Simulation summary

compound	case	theory	remark	result
reaction MoCp(CO)2(NO)* → MoCp(CO)2* + NO* on Mo(110) precovered with 6.8 O per nm²	in-plane cell area 1.75 nm²	harmonic transition-state theory on optB88-vdW//rev-vdW-DF2	the same calculation in rev-vdW-DF2 missed its lab check on clean surfaces' barriers; only an estimate, as no saddle converged; may be too fast, as any rise to the separated fragments isn't counted	log10 of the reaction probability per collision from the gas (300 °C, if the layer doesn't block it) 0.0
decomposition of adsorbed Ru(CO)5 to adsorbed Ru(CO)4 and adsorbed CO on the Ru(0001) surface	-	harmonic transition-state theory on r2SCAN+rVV10//rev-vdW-DF2	the same calculation in rev-vdW-DF2 missed its lab check on barriers; it probably has a faster way to split	log10 of the reaction probability per collision from the gas (300 °C) 0.0